With r²SCAN+rVV10, we obtain for a free-standing (001) film of 6 cation layers cut from monoclinic (P21/c) HfO2 (2×1 cell, bare, doped with 2 Nd for Hf and 1 O vacancy per 53 Å² cell, dopants in the second cation layer) (remark: not checked against measurements) a Nd substitution energy, hexagonal Nd$_2$O$_3$ consumed and monoclinic HfO$_2$ produced of 0.597 eV per Nd and a change in E$_{vac}$(dopant side) − E$_{vac}$(far side) due to doping of -1.02 eV.